hydroxylated monoclinic HfO2(-111), with 2.3 terminal OH, 2.3 bridging OH and 2.3 H2O per nm², C atom (bonded to 3 H and C; C-C 1.49 Å) of intact adsorbed acetylacetone (enol), coverage 0.76 per nm²
functional: r²SCAN on r²SCAN+rVV10 geometries
remark: at best metastable, as a reacted form is lower
net Bader charge of the carbon atom in the ground state: 0.02 e
Bader atomic charge q(C) in the core-hole final state, hole charge counted: -1.15 e
adsorbate Bader electron gain in the core-hole state (overstates charge transfer): 0.10